Computed values

Compound  System  Functional  Remark  Result
B in an interstice of the coincidence-type interphase boundary between (110)-oriented tetragonal MoSi2 and (0001)-oriented, N-terminated WC-type TaN  1 solute per 0.71 nm², 4:9 surface unit cell match, twist angle 0.1°, TaN strain 2.8% and 2.5%  DFT (r2SCAN)  not checked against measurements; an idealized interface, with no sites tried inside the TaN  segregation energy from an interstitial site in bulk MoSi2 (negative if bound) (most stable site) -2.65 eV
interstitial boron at the (114)/[1-10] symmetric tilt boundary in MoSi2 (C11b structure)  lowest-energy interstitial site, one solute atom per 0.81 nm²  DFT (r2SCAN)  not checked against measurements  segregation energy from an interstitial site in bulk MoSi2 (negative if bound) -1.37 eV